DFT results

VS2 (space group #160), [1-100] axis strained uniaxially by -1.2% by SCAN+rVV10 → electronic density of states near the Fermi level (within about 0.2 eV) 0.217 states/eV per atom, average band velocity magnitude at EF 1.477 10⁵ m/s, spin polarisation in the vicinity of the Fermi level -72.27 %, maximum atom-resolved spin moment 0.991 Bohr magnetons
ScAlSn (space group #139) by SG4 → electronic density of states near the Fermi level (within about 0.2 eV) 0.468 states/eV per atom
SrEuCu2As2 (space group #164), at the lattice parameters of SrCaCu2As2 by PBEsol+SOC → electronic density of states near the Fermi level (within about 0.2 eV) 0.890 states/eV per atom, maximum atom-resolved spin moment 6.490 Bohr magnetons, largest absolute orbital contribution to an atom's magnetic moment 0.414 Bohr magnetons
AuAg4 (space group #71) by r2SCAN+SOC → electronic density of states near the Fermi level (within about 0.2 eV) 0.237 states/eV per atom
Hf2Ti2O (space group #123), [110] axis strained uniaxially by +2% by PBEsol → electronic density of states near the Fermi level (within about 0.2 eV) 0.827 states/eV per atom, energy relative to the unstrained structure 4.059 meV/atom, σ (uniaxial, tension positive) 4.368 GPa
NbTa2Mo (space group #225) by HSE12s+SOC → electronic density of states near the Fermi level (within about 0.2 eV) 1.014 states/eV per atom, average band velocity magnitude at EF 6.184 10⁵ m/s
Ta2RhNiCu2Al2 (space group P-4m2) by SG4 → electronic density of states near the Fermi level (within about 0.2 eV) 0.345 states/eV per atom
BeAg2PbO4 (space group #82) by optB88-vdW → electronic density of states near the Fermi level (within about 0.2 eV) 0.435 states/eV per atom
Mn3Ru (space group #221) by MN12-SX (remark: doubtful: a missing or small moment may come from starting with too little spin, or none) → electronic density of states near the Fermi level (within about 0.2 eV) 0.604 states/eV per atom
KAu2P2 (space group #139), at the lattice parameters of KRh2P2 by r2SCAN → electronic density of states near the Fermi level (within about 0.2 eV) 0.550 states/eV per atom, orientationally averaged unscreened plasma frequency 4.321 eV, ωp (basal plane) 4.625 eV, c-axis Drude plasma frequency 3.636 eV, bulk resistivity × MFP, directional mean 13.95 10⁻¹⁶ Ω m², ab-plane ρ × λ 11.76 10⁻¹⁶ Ω m²
Gd3C (space group #71) by HSE06 → electronic density of states near the Fermi level (within about 0.2 eV) 0.607 states/eV per atom, spin polarisation in the vicinity of the Fermi level 14.82 %, maximum atom-resolved spin moment 7.285 Bohr magnetons
CrNbWN3 (space group #156) by TM (remark: not the ground state; doubtful) → electronic density of states near the Fermi level (within about 0.2 eV) 0.637 states/eV per atom
BaCd2Sb (space group #99) by r2SCAN+D3(BJ) → electronic density of states near the Fermi level (within about 0.2 eV) 0.464 states/eV per atom, average band velocity magnitude at EF 4.636 10⁵ m/s
YRhCuSi2 (space group #119), at the lattice parameters of YAuCuSi2 by PBEsol → electronic density of states near the Fermi level (within about 0.2 eV) 0.629 states/eV per atom, orientationally averaged unscreened plasma frequency 4.681 eV, ωp (basal plane) 4.090 eV, c-axis Drude plasma frequency 5.682 eV, bulk resistivity × MFP, directional mean 11.03 10⁻¹⁶ Ω m², ab-plane ρ × λ 13.74 10⁻¹⁶ Ω m²
YNiHgGe2 (space group #119), at the lattice parameters of YNiHgSi2 by HISS → electronic density of states near the Fermi level (within about 0.2 eV) 0.166 states/eV per atom
ZrAuGe2 (space group #123) by r2SCAN → electronic density of states near the Fermi level (within about 0.2 eV) 0.372 states/eV per atom, orientationally averaged unscreened plasma frequency 6.189 eV, ωp (basal plane) 6.273 eV, c-axis Drude plasma frequency 6.018 eV, bulk resistivity × MFP, directional mean 11.92 10⁻¹⁶ Ω m², ab-plane ρ × λ 11.76 10⁻¹⁶ Ω m²
TaVSi2P2 (space group P4mm), on the lattice of TaVSi2As2 by vdW-DF3-opt1 → electronic density of states near the Fermi level (within about 0.2 eV) 0.310 states/eV per atom
W2PtIr (space group #38), at the lattice parameters of W2PtAg by r2SCAN+SOC → electronic density of states near the Fermi level (within about 0.2 eV) 0.732 states/eV per atom
BaInZn2Ge (space group Imm2) by r2SCAN+D3(BJ) → electronic density of states near the Fermi level (within about 0.2 eV) 0.244 states/eV per atom
Mg2Cu6C (space group #225) by r2SCAN (remark: doubtful) → electronic density of states near the Fermi level (within about 0.2 eV) 0.321 states/eV per atom
TaTi2W3 (space group #123) by PBEsol → electronic density of states near the Fermi level (within about 0.2 eV) 1.297 states/eV per atom, GH 56.75 GPa, VRH-averaged elastic modulus E 156.8 GPa, elastic constant C11 297.9 GPa, elastic constant C12 180.6 GPa, elastic constant C13 183.3 GPa
YPdP (space group P63/mmc), +3% biaxial strain in the (0001) plane by r2SCAN (remark: doubtful: the average over energy may be far from the value at the Fermi level itself, and can even change the other way) → electronic density of states near the Fermi level (within about 0.2 eV) 0.303 states/eV per atom
NbPd4 (space group #87), biaxial ε∥ = -1.5%, (001) plane by LAK → electronic density of states near the Fermi level (within about 0.2 eV) 0.692 states/eV per atom
Cd3SnSe2Te2 (space group Fmm2) by HSE06 → electronic density of states near the Fermi level (within about 0.2 eV) 0.107 states/eV per atom